{"compound": "initially bare α-MoO3(010), after replacing 5.4 O per nm² by 2 Cl each", "system": "reaction O(surface) + Cl2(g) → 2 Cl(surface) + 1/2 O2(g), 1.29 nm² cell", "method": "r²SCAN+rVV10", "remark": "not checked against measurements; a rebuilt layer, which a real surface needn't reach; the slab may be too thin", "cumulative average reaction energy up to this coverage, starting from zero [eV]": 0.37}
{"compound": "inward diffusion of C at the Ni-terminated δ-Ni2Si(100) surface", "system": "axes b < a < c, 1.9 C atoms/nm², from its most stable site up to 2.15 Å deep to that 2.15 to 4.3 Å deep", "method": "rev-vdW-DF2 + harmonic transition-state theory", "remark": "not checked against measurements; the saddle leads to a state with a displaced host atom", "log10 of the rate coefficient in 1/s at 200 °C": -4.2, "log10 of the rate coefficient in 1/s at 300 °C": -1.2, "log10 of the rate coefficient in 1/s at 400 °C": 0.8}
{"compound": "rutile SnO2", "space_group": "P42/mnm", "system": "Ca on Sn's site, charge 0, spin 1, about C2v symmetry, nucleus: Sn with 6 O at 2.04 to 2.07 Å, 4.73 Å from the atom with the most spin, mean of 4 alike", "method": "hybrid DFT (HSE06)", "remark": "the isotropic part lacks core polarization", "smallest-magnitude principal value of the ¹¹⁹Sn hyperfine tensor [MHz]": 6.99, "A(¹¹⁹Sn) principal value (middle in magnitude) [MHz]": 8.45, "tin-119 hyperfine tensor eigenvalue with the largest absolute value [MHz]": 8.54}
{"compound": "In-Ga-Zn oxide (amorphous, 5:1:3 metal atomic ratio)", "system": "In atom (bonded to 5 O at 2.06 to 2.22 Å), defect-free, quenched sample 6", "method": "HSE06 on r²SCAN geometries", "remark": "such values missed their lab check, which had only other elements; a learned potential made the glass", "¹¹⁵In NQCC (C_Q) [MHz]": -188}